PBEsol+DMFT run on Pt3Cu4 (R3), Co substituting for Cu (site 1 of 2), 1 in 16 finished: long-time d-shell moment in the paramagnet (maximum over sites) = 1.594 μ_B, largest instantaneous d-shell moment m_inst = 1.878 μ_B
PBEsol+DMFT run on tetragonal W₂B (ditungsten boride) (#140), Fe_W defect, 25% Fe doping finished: long-time d-shell moment in the paramagnet (maximum over sites) = 0.641 μ_B, largest instantaneous d-shell moment m_inst = 1.907 μ_B